(100)-oriented orthorhombic Ga1 La2 Ni1 Si2 surface (Imm2, #44), thickness t = 8.3 Å by AM05 -> DOS within ~0.2 eV of EF 0.652 states/eV per atom